Simulation summary

| compound | system | functional | calculated band gap [eV] |
|---|---|---|---|
| Mg₂Ge₃O₈ | (100) thin film, thickness t ≈ 10 Å (ordered-cell indices), Zn substitution at the outermost Mg sites | PBE+D3(BJ) | 3.14 |